Calculated properties

With r²SCAN+rVV10, we obtain for Ti3S4F (P1) a density of 3.61 g/cm³, an energy above competing phases of 56 meV/atom, a cohesive energy of 5.44 eV/atom and a states at Fermi level of 0.42 per eV per atom.
Calculations on FeAlSi (iron aluminum silicide) (Cmce) with DFT-r2SCAN yield a shear modulus of 84 GPa and a Young's modulus of 203 GPa.